Compound; Space group; Method; Result
triclinic FeNbF6; P-1, triclinic; r2SCAN+U; "single-crystal elastic constant C24 16.5 GPa; single-crystal elastic constant C25 1.1 GPa; single-crystal elastic constant C26 -4.1 GPa; single-crystal elastic constant C34 -0.3 GPa; single-crystal elastic constant C35 -0.3 GPa; single-crystal elastic constant C36 -1.4 GPa"
rhombohedral Cu2O3; R-3c, rhombohedral; r²SCAN; "single-crystal elastic constant C11 330 GPa; single-crystal elastic constant C12 151 GPa; single-crystal elastic constant C13 151 GPa; single-crystal elastic constant C33 309 GPa; single-crystal elastic constant C44 106 GPa; single-crystal elastic constant C14 -4.0 GPa"
monoclinic GdY3O6; C2, monoclinic; r2SCAN shifted to the HSE06 gap; "static refractive index n(0) 1.90; electronic part of the relative permittivity (ε_el) 3.62; real part of the complex refractive index at 589 nm 1.93; optical birefringence (λ → ∞) 0.000; double refraction for 589 nm light 0.000; Abbe's number 44"
tetragonal MgCoSn4; P4/mmm, tetragonal; r²SCAN; electronic DOS at the Fermi energy 0.50 per eV per atom
double perovskite Cs2NaYCl6; -; HSE06; computed energy band gap 6.51 eV
rhombohedral Ba2CuAu6Ge; R-3m, rhombohedral; r²SCAN; "interband part of Im ε(ω) at a photon energy of 3 eV 7.6; interband part of Im ε(ω) at a photon energy of 5 eV 5.0"
tetragonal Ti5Si4; P4_12_12, tetragonal; r²SCAN; "nearest-neighbour Si–Si distance 2.42 Å; Ti–Si nearest-neighbor distance 2.46 Å"
trigonal ordered Hf1.5Zr0.5N; P-3m1, trigonal; r²SCAN; "real relative permittivity (n² − k²) at 633 nm 5.8; ε″(633 nm) 15"
Ca3Au4Si2; C2/m; r²SCAN; "plasma frequency 3.78 eV; rms electron group velocity at E_F 5.51 ×10⁵ m/s; ρ_0 × λ 20.9 ×10⁻¹⁶ Ω m²; minimum plasma frequency 2.16 eV; max. plasma freq. 4.98 eV; product of resistivity and electron mean free path along the most favourable axis 12.4 ×10⁻¹⁶ Ω m²"
La8AuGe5; I-4; r²SCAN; ρλ along the worst axis 114 ×10⁻¹⁶ Ω m²
TiIrGe; Pnma; r²SCAN; electronic DOS at the Fermi energy 0.77 per eV per atom
monoclinic BaMn3(P2O7)2; P2_1/c, monoclinic; r2SCAN+U; net magnetic moment μ 0.23 μB per atom